Computed values

Crystal & System & Theory & Remark & Minimum bond distance r_min(N–F) [angstrom] & Longest N–F bond [angstrom] & N(adsorbate)-Hf(surface) bond distance [angstrom] & Vertical offset Δz from the highest non-H atom of the pre-adsorption surface [angstrom] \\
\hline
bare monoclinic HfO2(-111) & N atom (bonded to 3 F, and to Hf of the surface) of intact adsorbed NF3, coverage 0.76 per nm² & r2SCAN+rVV10 & at best metastable, as a reacted form is lower & 1.36 & 1.37 & 2.59 & 1.4 \\